Computed values

LiAlTe2 (I-42d) was studied in r2SCAN, where its volume equals 30.2 Å^3/atom.
Within PBEsol, Sn substituting for Bi in Ca4NBiSe (Cmcm) (1 in 4) (remark: doubtful) is found to have a total spin magnetic moment of the cell of 0.216 μB and a maximum spin magnetic moment on a single atom of 0.061 μB.
Within r2SCAN, MnNi14As (P4/mmm) is found to have a lattice parameter along the a axis of 4.976 Å and a c-axis length of 7.029 Å.
SrCoO₆At (P312) was studied in PBEsol, where its isotropic shear modulus μ (Hill approximation) equals 46.54 GPa, its Hill Young's modulus E_H equals 120.8 GPa, its single-crystal elastic constant C11 equals 210.0 GPa, its single-crystal elastic constant C12 equals 96.33 GPa and its single-crystal elastic constant C13 equals 58.05 GPa.
Within r2SCAN, CaY₂HfP₄ (P2/m) is found to have a DOS near E_F (about ±0.4 eV) of 0.126 states/eV per atom.
Within HSE06, a neutral zinc vacancy (VZn) (4-fold site) in SrZn₃Ga (I4mm) (25-atom cell) is found to have a DOS near E_F (about ±0.4 eV) of 0.390 states/eV per atom.
A sheet of HfSbSe4 (C2/m) (2 layers) was studied in rVV10, where its WF equals 5.89 eV.
The (100) surface of Ti4N3 (I4/mmm) (6.3 Å film) was studied in HISS, where its calculated bandgap energy equals 0.00 eV.
The (001) surface of NiCuAl (Cmcm) (3.8 Å film) was studied in LDA (remark: doubtful), where its DOS near E_F (about ±0.2 eV) equals 0.553 states/eV per atom.
A neutral nickel vacancy (VNi) (4-fold site) in PdNi₅Se₈ (I-4m2) (28-atom cell, from the pure elements) was studied in PBEsol, where its E_f equals 0.70 eV.
Within r2SCAN, neutral boron at an interstitial site (Bᵢ) in Ca₂Ir₃PdGe₄ (P-4m2) (30-atom cell) is found to have a greatest distance moved by any host atom of 0.549 Å.
Within HSE06, a neutral sodium antisite on the indium site (NaIn) in clinopyroxene NaInGe₂O₆ (40-atom cell) is found to have an average outward movement of the atoms coordinating the defect site of 0.107 Å and a greatest distance moved by any host atom of 0.218 Å.